Within DFT-HSE06, a (110)-oriented WNi2 surface in Immm (t_film = 10.6 Å) is found to have a calculated band gap of 0.00 eV.